First-principles data

Compound  Symmetry  Theory  Formation enthalpy [eV/atom]  experiment
Th7Sb6F10  P-6  r2SCAN meta-GGA  -2.8  -
MgHf$_{15}$C$_{8}$N$_{8}$  #1  DFT-LDA  -1.6  -
AgPS$_{3}$  #136  r2SCAN+rVV10  -0.2  -
Zr3Ir3GaSi2  P-62m  DFT (PBEsol)  -1.1  -
AgInGeS4  I-4  r2SCAN meta-GGA  -0.5  -
KScTe$_{2}$  #166  r2SCAN+rVV10  -1.5  -
CsGa$_{4}$O(OH)$_{3}$F$_{8}$  #8  r2SCAN meta-GGA  -2.3  -
Nb$_{3}$TeBrCl$_{6}$  #156  r2SCAN+rVV10  -1.5  -
Pb$_{2}$GeO$_{6}$  #136  r2SCAN meta-GGA  -1.2  -
Ca$_{3}$GdAgPd$_{11}$O$_{16}$  #8  r2SCAN meta-GGA  -1.4  -
BaSrCaTeO$_{6}$  #146  HSE06 hybrid DFT  -2.4  -
trigonal Mg$_{3}$As$_{2}$  -  r2SCAN+rVV10  -0.8  Mg3As2 (phase not stated): formation enthalpy = -88.8 kcal/mol, or -0.77 eV/atom (298 K)